DFT results

CH2NH adsorbed on Si-terminated hexagonal MoSi2(10-11) by detailed balance with unit sticking on r2SCAN+rVV10//rev-vdW-DF2 (remark: the same calculation in rev-vdW-DF2 missed its lab check on binding energies) -> log10 k_des (s⁻¹) at 200 °C -6.2, log10 k_des (s⁻¹) at 300 °C -2.0, log10 k_des (s⁻¹) at 400 °C 0.9
a-In-Zn-O (In:Zn = 1:2) containing an O_i defect, at a site where it rests at charge 0 as a peroxide ion, with O bonded to Zn at 2.05 Å, Zn at 2.05 Å, Zn at 2.09 Å, and O bonded to Zn at 2.04 Å, In at 2.19 Å, Fermi level at the conduction band minimum, against ½O2 by HSE06 (remark: a learned potential made the glass; not checked against measurements, and a related check on crystals missed; one site in one model) -> formation energy in charge state 0 0.77 eV, formation energy in charge state -2 -0.47 eV
wurtzite AlN, O(N)–V(N), charge 0, atom: O with 4 Al at 1.83 to 2.10 Å, part of the defect by HSE06 ΔSCF on r2SCAN geometries (remark: such values missed their lab check) -> O 1s core-level shift with respect to O_N in the +1 charge state -1.55 eV
the sublimation 1/2 Ga2(C5H8N3)2(Me)4(s) → GaC7H14N3(g) (C5H8N3 has SMILES C1CN2CC[N-]C2=N1), molecular crystal, space group P-1, 2 formula units per primitive cell, hypothetical packing copied from the Al analogue, an ordered model of a disordered crystal by r2SCAN-D4//rev-vdW-DF2 (remark: the same calculation in rev-vdW-DF2 missed its lab check on differences between like compounds) -> sublimation energy excluding zero-point and thermal contributions 197.4 kJ/mol, heat of sublimation at 298 K (approximated as static energy − 2RT) 192.5 kJ/mol